First-principles data

At the DD-PBE0 on HSE06 geometries level, the S_N–Fe_Ga complex in gallium nitride (defect charge 0, total spin 2, approximate point group Cs) shows a summed spin population Σρ(Fe) of 3.53 electrons, a summed spin population Σρ(Ga) of 0.09 electrons, a summed spin population Σρ(N) of 0.33 electrons and a summed spin population Σρ(S) of 0.06 electrons.
According to r2SCAN on HSE06 geometries, the Li_Ga–Fe_Ga complex in β-gallium oxide (space group C2/m) (0 charge state, spin-5/2, at Ga sites with 4 and 6 O neighbors at average distances of 1.84 and 2.00 Å respectively, near-C1 symmetry) has a summed spin population Σρ(Fe) of 3.38 electrons, a summed spin population Σρ(Ga) of 0.02 electrons, a summed spin population Σρ(Li) of 0.00 electrons and a summed spin population Σρ(O) of 1.60 electrons.